DFT results

- potassium gold oxide (KAuO) (I4/mmm), at 300 K: DFT-r2SCAN frequency below which heat is carried in 100 nm grains (50%) 34 cm-1, frequency below which heat is carried in 100 nm grains (90%) 107 cm-1